DFT results

When C-doped Σ5 (310)[001] symmetric tilt grain boundary of bcc Mo (area per solute atom of 0.78 nm²) is calculated with RPBE (remark: the same calculation in r2SCAN missed its lab check), the lowest segregation energy, referenced to an interstitial site in bulk Mo (negative values favour segregation) is -2.08 eV.